Simulation summary

| compound | space group | case | method | remark | result |
|---|---|---|---|---|---|
| orthorhombic nickel monosilicide (NiSi) | Pnma, #62 | freestanding [010]-oriented nanowire, 1 nm in diameter,, 22-atom Ni11Si11 repeat unit, axial transport at 300 K | RPBE on rescaled r2SCAN geometries | not checked against measurements | Sharvin conductance 6.17 G₀; ballistic conductance per unit area 0.591 ×10¹⁵ S/m²; ballistic conductance per unit area relative to bulk 1.05; σ/σ_bulk in the constant relaxation time approximation with τ = τ_bulk 0.544 |
| Os | P63/mmc | free-standing 0.87 nm diameter [10-10] nanowire, 20 atoms per repeat, 300 K, current along the wire | PBEsol + non-self-consistent spin-orbit coupling on rescaled r2SCAN geometries | not checked against measurements; functionals differ widely on its moments | Sharvin conductance 4.67 G₀; ballistic conductance per unit area 0.615 ×10¹⁵ S/m²; ballistic conductance per unit area relative to bulk 0.564; σ/σ_bulk in the constant relaxation time approximation with τ = τ_bulk 0.111 |
| cubic PtAl | P213, #198 | freestanding [100]-oriented nanowire, 1.58 nm in diameter,, 66-atom Al33Pt33 repeat unit, axial transport at 300 K | RPBE on rescaled r2SCAN geometries | not checked against measurements; the k-mesh may miscount a channel | ballistic conductance for a Fermi level shift of -0.2 eV 4.95 G₀; ballistic conductance for a Fermi level shift of -0.1 eV 4.11 G₀; ballistic conductance for a Fermi level shift of +0.1 eV 3.35 G₀; ballistic conductance for a Fermi level shift of +0.2 eV 4.60 G₀ |
| TiSi2 | Fddd | free-standing 0.95 nm diameter [010] nanowire, with a the shortest axis and c the longest, 42 atoms per repeat, as Ti14Si28, 300 K, current along the wire | r2SCAN meta-GGA | not checked against measurements; partly reconstructed from the ideal cut | Sharvin conductance 3.33 G₀; ballistic conductance per unit area 0.362 ×10¹⁵ S/m²; ballistic conductance per unit area relative to bulk 0.609; σ/σ_bulk in the constant relaxation time approximation with τ = τ_bulk 0.219 |
| cubic cobalt monosilicide (CoSi) | P213, #198 | freestanding [100]-oriented nanowire, 1.21 nm in diameter,, 48-atom Co24Si24 repeat unit, axial transport at 300 K | RPBE on rescaled r2SCAN geometries | not checked against measurements; functionals differ widely on its moments; the k-mesh may miscount a channel | Sharvin conductance 2.65 G₀; ballistic conductance per unit area 0.172 ×10¹⁵ S/m²; ballistic conductance per unit area relative to bulk 2.29; σ/σ_bulk in the constant relaxation time approximation with τ = τ_bulk 1.64; relative contribution of the majority spin channel to the total ballistic conductance 48 % |
| RuSi | Pm-3m | free-standing 0.93 nm diameter [100] nanowire, 16 atoms per repeat, as Ru8Si8, 300 K, current along the wire | r2SCAN meta-GGA | not checked against measurements; magnetic here, unlike the bulk, perhaps spuriously; functionals differ widely on its moments; its moments gain little, and may vanish with more k-points | Sharvin conductance 7.12 G₀; ballistic conductance per unit area 0.811 ×10¹⁵ S/m²; ballistic conductance per unit area relative to bulk 1.87; σ/σ_bulk in the constant relaxation time approximation with τ = τ_bulk 0.933; relative contribution of the majority spin channel to the total ballistic conductance 41 % |
| orthorhombic dinickel silicide (Ni2Si) | Pnma, #62 | freestanding [001]-oriented nanowire, 0.64 nm in diameter,, 21-atom Ni14Si7 repeat unit, axial transport at 300 K | r2SCAN meta-GGA | not checked against measurements; gapped, so only thermal carriers conduct and the value is very unsure | Sharvin conductance 1.58 G₀; ballistic conductance per unit area 0.383 ×10¹⁵ S/m²; ballistic conductance per unit area relative to bulk 0.634; σ/σ_bulk in the constant relaxation time approximation with τ = τ_bulk 0.367 |
| cubic wolfram (W) | Im-3m, #229 | freestanding [110]-oriented nanowire, 1.28 nm in diameter,, longitudinal transport at 300 K, 36 atoms per period | PBEsol on rescaled r2SCAN geometries | not checked against measurements; the k-mesh may miscount a channel | ballistic conductance for a Fermi level shift of -0.2 eV 7.94 G₀; ballistic conductance for a Fermi level shift of -0.1 eV 9.04 G₀; ballistic conductance for a Fermi level shift of +0.1 eV 6.37 G₀; ballistic conductance for a Fermi level shift of +0.2 eV 6.38 G₀ |
| cubic copper (Cu) | Fm-3m, #225 | freestanding [100]-oriented nanowire, 1.68 nm in diameter,, longitudinal transport at 300 K, 69 atoms per period | RPBE on rescaled r2SCAN geometries | not checked against measurements; the k-mesh may miscount a channel | ballistic conductance for a Fermi level shift of -0.2 eV 25.1 G₀; ballistic conductance for a Fermi level shift of -0.1 eV 25.9 G₀; ballistic conductance for a Fermi level shift of +0.1 eV 27.8 G₀; ballistic conductance for a Fermi level shift of +0.2 eV 27.4 G₀ |
| cubic titanium(III) nitride (TiN) | Fm-3m, #225 | freestanding [111]-oriented nanowire, 0.63 nm in diameter,, 24-atom Ti12N12 repeat unit, axial transport at 300 K | r2SCAN meta-GGA | not checked against measurements; magnetic here, unlike the bulk, perhaps spuriously | ballistic conductance for a Fermi level shift of -0.2 eV 2.00 G₀; ballistic conductance for a Fermi level shift of -0.1 eV 2.21 G₀; ballistic conductance for a Fermi level shift of +0.1 eV 2.42 G₀; ballistic conductance for a Fermi level shift of +0.2 eV 1.63 G₀ |
| tetragonal copper dialuminide (CuAl2) | I4/mcm, #140 | freestanding [001]-oriented nanowire, 0.83 nm in diameter,, 18-atom Al12Cu6 repeat unit, axial transport at 300 K | PBEsol on rescaled r2SCAN geometries | not checked against measurements | ballistic conductance for a Fermi level shift of -0.2 eV 3.94 G₀; ballistic conductance for a Fermi level shift of -0.1 eV 4.31 G₀; ballistic conductance for a Fermi level shift of +0.1 eV 2.11 G₀; ballistic conductance for a Fermi level shift of +0.2 eV 2.10 G₀ |
| cubic gold (Au) | Fm-3m, #225 | freestanding [110]-oriented nanowire, 0.55 nm in diameter,, longitudinal transport at 300 K, 4 atoms per period | r2SCAN meta-GGA | not checked against measurements | Sharvin conductance 3.00 G₀; ballistic conductance per unit area 0.965 ×10¹⁵ S/m²; ballistic conductance per unit area relative to bulk 1.07; σ/σ_bulk in the constant relaxation time approximation with τ = τ_bulk 1.03 |
| cubic cobalt disilicide (CoSi2) | Fm-3m, #225 | freestanding [110]-oriented nanowire, 1.01 nm in diameter,, 24-atom Co8Si16 repeat unit, axial transport at 300 K | r2SCAN meta-GGA | not checked against measurements; magnetic here, unlike the bulk, perhaps spuriously; another spin state competes; the k-mesh may miscount a channel | ballistic conductance for a Fermi level shift of -0.2 eV 6.21 G₀; ballistic conductance for a Fermi level shift of -0.1 eV 5.09 G₀; ballistic conductance for a Fermi level shift of +0.1 eV 5.66 G₀; ballistic conductance for a Fermi level shift of +0.2 eV 4.90 G₀ |
| cubic metallic rhodium (Rh) | Fm-3m, #225 | freestanding [111]-oriented nanowire, 0.8 nm in diameter,, longitudinal transport at 300 K, 24 atoms per period | r2SCAN meta-GGA | not checked against measurements; magnetic here, unlike the bulk, perhaps spuriously; very sensitive to the Fermi level | Sharvin conductance 3.43 G₀; ballistic conductance per unit area 0.530 ×10¹⁵ S/m²; ballistic conductance per unit area relative to bulk 0.240; σ/σ_bulk in the constant relaxation time approximation with τ = τ_bulk 0.0811; relative contribution of the majority spin channel to the total ballistic conductance 69 % |
| Pt | Fm-3m | free-standing 0.44 nm diameter [111] nanowire, 7 atoms per repeat, 300 K, current along the wire | RPBE on rescaled PBEsol geometries | not checked against measurements | Sharvin conductance 2.27 G₀; ballistic conductance per unit area 1.09 ×10¹⁵ S/m²; ballistic conductance per unit area relative to bulk 0.550; σ/σ_bulk in the constant relaxation time approximation with τ = τ_bulk 0.454; relative contribution of the majority spin channel to the total ballistic conductance 65 % |
| tetragonal dimolybdenum nitride (Mo2N) | I41/amd, #141 | freestanding [100]-oriented nanowire, 0.57 nm in diameter,, 9-atom Mo6N3 repeat unit, axial transport at 300 K | PBEsol on rescaled r2SCAN geometries | not checked against measurements; partly reconstructed from the ideal cut; gapped, so only thermal carriers conduct and the value is very unsure | Sharvin conductance 0.0871 G₀; ballistic conductance per unit area 0.0270 ×10¹⁵ S/m²; ballistic conductance per unit area relative to bulk 0.0283; σ/σ_bulk in the constant relaxation time approximation with τ = τ_bulk 0.0075 |